First-principles data

Compound & System & Theory & Remark & Trap depth below E_C of the (+2/0) level, after any downhill migration hop in each charge state [eV] \\
\hline
vacant O site in amorphous InGaZnO₄ (270 K/ps quench) & mean over 4 sites with 2 In + 1 Ga around the O site & HSE06 hybrid DFT & a learned potential made the glass; not checked against measurements; the RPA puts such levels lower in energy; some of its traps are shallow in r2SCAN, and may ionise in a larger cell & 0.03 \\